DFT results

Calculations on monoclinic Ba2GeBi2 (C2/m) with r2SCAN yield a unit-cell parameter a of 13.08 Å, a cell parameter along the b axis of 4.624 Å and a c of 13.36 Å.